Simulation summary

Q: What does rev-vdW-DF2 give for rhombohedral tantalum vanadium boride Ta2VB6 [R-3m, no. 166] (remark: doubtful: it includes the strain energy of another functional's geometry)?
A: The mixing enthalpy with respect to P6/mmm TaB2 and P6/mmm VB2 is 9.402 meV per atom.

Q: What does rev-vdW-DF2 give for rhombohedral tantalum vanadium boride TaV2B6 [R-3m, no. 166] (remark: doubtful: it includes the strain energy of another functional's geometry)?
A: The mixing enthalpy with respect to P6/mmm TaB2 and P6/mmm VB2 is 15.81 meV per atom.